Simulation summary

Task: estimate the r2SCAN result for Ge replacing As in BaPt2As2 in I4/mmm (site fraction 1/10).
Answer: DOS within ~0.4 eV of EF 0.422 states/eV per atom

Q: What does PBEsol give for Gd2Ni8SiGe in Immm?
A: The DOS within ~0.4 eV of EF is 0.643 states/eV per atom, the spin polarisation of the electronic states near the Fermi level is 1.89 %, the GH is 73.56 GPa, the Young's modulus E in the Hill approximation is 192.2 GPa, the highest Gamma-point phonon wavenumber of the calculated cell is 392.1 cm-1 and the largest atomic spin magnetic moment is 6.953 μB.

Task: estimate the r2SCAN result for a neutral Zn-on-Ga antisite defect in Sc3Zn2Ga in P-3m1 (supercell of 36 atoms).
Answer: DOS within ~0.4 eV of EF 0.652 states/eV per atom

Task: estimate the WC result for Ag2ZnAlTe4 in I-4.
Answer: DOS within ~0.4 eV of EF 0.523 states/eV per atom

Q: What does vdW-DF3-opt2 give for ScZrSi in P4/nmm?
A: The DOS within ~0.4 eV of EF is 0.810 states/eV per atom.

Task: estimate the r2SCAN result for a neutral C vacancy (site 6 of 6) in Ta3NbV2C6 in P3m1 (48-atom cell).
Answer: DOS within ~0.4 eV of EF 0.375 states/eV per atom

Task: estimate the r²SCAN+SOC result for In replacing Au in Ta4AuC3 in P6_3/mmc (16.7% In-doped).
Answer: DOS within ~0.4 eV of EF 0.355 states/eV per atom

Task: estimate the HSE06 result for As replacing Cu in Cu3Au-type PdCu3 (16.7% As-doped).
Answer: DOS within ~0.4 eV of EF 0.254 states/eV per atom

Q: What does r2SCAN give for Fe2Cu4AlIn7 in C2?
A: The DOS within ~0.4 eV of EF is 0.314 states/eV per atom, the spin polarisation of the electronic states near the Fermi level is -21.03 %, the largest atomic spin magnetic moment is 2.183 μB and the E_mix (ref. FeCu2Al4 and FeCu2In4, both I4/mmm) is 14.14 meV per atom.

Q: What does HSE03 give for AuCuSn2 in P-3m1?
A: The DOS within ~0.4 eV of EF is 0.282 states/eV per atom.

Task: estimate the HSE06 result for Sb substituting for Sn in Mg3Au4Sn in Im-3m (1 in 4).
Answer: DOS within ~0.4 eV of EF 0.239 states/eV per atom

Q: What does WC give for In replacing Si in Ca2Pt6Si3 in P31m (site fraction 1/9)?
A: The DOS within ~0.4 eV of EF is 0.394 states/eV per atom.